Calculated properties

We ran DFT (PBEsol) on the band of the rock of CH3 bonded to Si (the 3rd highest in wavenumber of 3 such; one mode per cell) at the reacting site before the step O-SiMe3* + [AlMe2(OiPr)]2 → O-Al2Me3(OiPr)2* + SiMe4 (earlier: SiMe3(NMe2) binds at O-H and loses NMe2 as HNMe2) on α-cristobalite SiO2(101) with 4.9 single silanols per nm² (1.6 nm² cell) (remark: such values missed their lab check in r2SCAN+rVV10; less sure, as it couples to atoms that were held) and found that its harmonic vibrational frequency is 640 cm⁻¹.